{"formula": "amorphous InGaZnO4 of low density (4.75 g/cm³)", "case": "Ga atom (bonded to 4 O at 1.83 to 1.87 Å) (the lower in coupling of 2 such), defect-free, quenched sample 6", "xc": "DFT (r2SCAN)", "remark": "such values missed their lab check; a learned potential made the glass", "C_Q (e²qQ/h) of ⁷¹Ga [MHz]": 9.6, "η (EFG)": 0.81}